First-principles data

Q: What does DFT-r2SCAN give for the (-9 16 -7)/(-1 1 0) asymmetric tilt grain boundary with a 25.9° misorientation about [111] in fcc Cu?
A: The areal excess volume is 0.27 Å and the d_min(Cu-Cu) is 2.27 Å.

Q: What does detailed balance with unit sticking on optB88-vdW//rev-vdW-DF2 give for HBr adsorbed on Si-terminated hexagonal MoSi2(10-11) (remark: the same calculation in rev-vdW-DF2 missed its lab check on binding energies)?
A: The base-10 logarithm of the desorption rate constant in s⁻¹ at 200 °C is 11.2, the base-10 logarithm of the desorption rate constant in s⁻¹ at 300 °C is 11.6 and the base-10 logarithm of the desorption rate constant in s⁻¹ at 400 °C is 11.9.

Q: What does DFT-HSE06 give for an aluminum atom occupying a zinc lattice site next to a zinc vacancy defect in wurtzite ZnO (P63mc, hexagonal) (charge 0, spin 1/2, about C1 symmetry, nucleus: Zn with 4 O at 1.94 to 2.00 Å, 2.0 Å from the atom with the most spin) (remark: the isotropic part lacks core polarization)?
A: The a_iso(⁶⁷Zn) is -18.6 MHz and the ⁶⁷Zn anisotropic hyperfine constant b (A∥ = a + 2b) is -1.73 MHz.

Task: estimate the optB88-vdW//rev-vdW-DF2 result for the reaction CO2* → CO* + O* on Mo(110) precovered with 5.3 C per nm² (1.12 nm² cell) (remark: not checked against measurements; the surface itself rearranges; the layer rearranges into a lower form than its reference; the layer has a lower arrangement that the search missed).
Answer: reaction energy with each species adsorbed separately -1.32 eV

Q: What does DFT-HSE06 give for vacancy-assisted diffusion of substitutional aluminum on gallium sites in beta-Ga2O3 (C2/m, monoclinic) (path: the lowest for long-range travel along one line, charge -3) (remark: depends on the cell's size; a rival form or path lies close; not checked against measurements)?
A: The lowest principal value of the elastic dipole difference, saddle point minus orientation-averaged ground state (positive = expansive) is -0.7 eV, the intermediate principal value of the saddle-point elastic dipole tensor relative to the orientation-averaged ground state (positive = expansive) is 11.7 eV and the largest principal value of the saddle-point elastic dipole tensor relative to the orientationally averaged ground-state dipole tensor (positive for lattice expansion) is 15.0 eV.

Q: What does DFT-HSE06 give for an oxygen interstitial in ordered InAs0.25P0.75 (P-43m, cubic) (an ordered alloy, with the pure elements as reservoirs) (remark: a lower state may be missing; not checked against measurements)?
A: The defect formation energy at mid-gap is -1.15 eV, the energetically most favorable charge state, Fermi level halfway between VBM and CBM is 0.00 e and the formation energy at the VBM for charge state 0 is -1.15 eV.

Q: What does HSE06 (partly with r2SCAN force constants) + T-matrix and Boltzmann transport give for O on C's site in 4H-SiC (P63mc) (4H polytype, hexagonal (h) C site, charge +1, 1 unpaired electron, no free-carrier scattering, averaged over directions) (remark: the same calculation in r2SCAN missed its lab check on dopants that give free carriers; the defect's scattering is probably a little low; leaves out scattering by the defect's spin or reorientation; rough, as it's largely extrapolated to long waves; from a small supercell, whose images affect the defect strongly)?
A: The lattice thermal conductivity at 300 K for a defect concentration of 1 × 10²¹ cm⁻³ is 88.7 W/m-K.

Q: What does DFT-r2SCAN give for an O atom (bonded to 2 In and 1 Ga; 3.13 Å from the defect) at interstitial H (charge -1; as H on metal; nearest metals In at 1.8 Å, In at 2.0 Å, Ga at 2.8 Å, In at 3.0 Å and Ga at 3.1 Å) in amorphous In-Ga-O with In:Ga = 3:1 (remark: such values missed their lab check; a learned potential made the glass; usually not the lowest form at this charge)?
A: The NQCC C_Q for ¹⁷O is 5.58 MHz and the asymmetry parameter η of the electric field gradient tensor is 0.39.